WC run on Ba2PbSrO4 (space group P4/mmm) (remark: doubtful: it includes the strain energy of another functional's geometry) finished: energy of mixing from Ba3SrO4 and Pb3SrO4 in the Pm-3m structure = -17.20 meV/atom